First-principles data

We ran r²SCAN+D3(BJ) on a neutral vacancy on the magnesium sublattice (site 1 of 2) in magnesium tin zinc oxide (Mg2Sn3ZnO6) in Pm (24-atom cell, from the pure elements) and found that its formation energy is 6.25 eV.

We ran GGA-PBEsol on a neutral potassium antisite on the cesium site (next to 3 Bi and 6 Cs) in ordered Cs2.5K0.5Bi in P-6m2 (32-atom cell, from the pure elements) and found that its formation energy is -0.11 eV.